DFT results

When the (11-20) surface of InGaO2 in R-3m (4.5 Å film) is calculated with r2SCAN, the calculated band gap is 0.00 eV.
When Ga3Bi in P63/mmc is calculated with PBEsol, the formation energy is 0.05 eV/atom.
We ran PBEsol on Al3GaSb4O16 in C2 and found that its electron effective mass is 0.27 m_e.
When CsK11Ga12H12 in C2/m (middle pair) is calculated with r2SCAN+D4 (remark: doubtful: it includes the strain energy of another functional's geometry), the interaction energy of the pair (negative for attraction) is -0.019 eV.
We ran r2SCAN on the (010) surface plane of RbTlCdSe2 in C2/m (6.6 Å film) and found that its electron affinity is 2.28 eV.
We ran PBEsol on the (10-10) surface plane of Mg3Ir2PtIn3 in P-62m (19.7 Å film) and found that its density of states within about 0.2 eV of the Fermi level is 0.414 states/eV per atom.
When the (11-20) surface plane of AuSn2Sb in R-3m (4.2 Å film) is calculated with HISS (remark: doubtful), the work function is 4.74 eV.
We ran r2SCAN0 on Sr substituting for La (7-fold site) in La2SiO5 in P21/c (1 in 8) and found that its calculated widest gap near the Fermi level is 3.942 eV, its net spin moment of the cell is 1 μB and its largest spin moment on one atom is 0.714 μB. Measurements on La2SiO5 (P21/c) find an optical gap of 4.94 eV (undoped, indirect-allowed Tauc plot, diffuse reflectance).
When the (110) surface plane of Y8Al in I4/mmm (7.4 Å film) is calculated with rMS-RPBEl, the work function is 2.85 eV.
When a W dopant on a Nb site (WNb) (next to 2 Cu and 12 Nb) in Nb3Cu2 in I4/mmm (1 in 15) is calculated with HSE06 (remark: doubtful: it includes the strain energy of another functional's geometry), the substitution energy is -0.03 eV.
We ran PBEsol on a Ru dopant on a Co site (RuCo) in Mo3Co in Pm-3n (1 in 8) and found that its density of states within about 0.4 eV of the Fermi level is 1.116 states/eV per atom, its spin polarisation near the Fermi level is -13.23 %, its net spin moment of the cell is 9.046 μB and its largest spin moment on one atom is 1.012 μB.
When Pb6Te3SeBr4 in P1 is calculated with LDA (remark: doubtful: it includes the strain energy of another functional's geometry), the formation energy is -0.72 eV/atom.